Computed values

r²SCAN+rVV10 run on clean anatase TiO2(101), O atom (bonded to Ru; one of 2 alike) of intact adsorbed RuO4, surface coverage 0.86 nm⁻² finished: bond length O-Ru = 1.67 Å, height above the adsorbate-free surface's top heavy atom = 2.9 Å